Calculated properties

Crystal; Space group; Theory; Result
Mn6VO12; R-3; r²SCAN+U; "magnitude of the V quadrupole coupling constant 0.783 MHz; highest nuclear quadrupole resonance frequency of vanadium 0.168 MHz"
ZrHSeCl; R3m; r²SCAN+rVV10; "magnitude of the H quadrupole coupling constant 0.047 MHz; highest nuclear quadrupole resonance frequency of hydrogen 0.036 MHz; principal component of the electric field gradient at the selenium site -2.76 ×10²¹ V/m²; EFG asymmetry parameter η at the Se site 0.00; principal component of the electric field gradient at the chlorine site 1.28 ×10²¹ V/m²; EFG asymmetry parameter η at the Cl site 0.00"